At the r²SCAN level, a neutral K vacancy in KAlO2 (space group I-42d) shows an E_f(VX) for the least electronegative element X of 4.00 eV and a change in total cell magnetization due to one vacancy of 0.00 μ_B. At the r²SCAN level, a neutral Pa-site vacancy in orthorhombic Al₄Pa (space group Imma) shows an E_f(VX) for the least electronegative element X of 2.72 eV and a change in total cell magnetization due to one vacancy of 0.00 μ_B.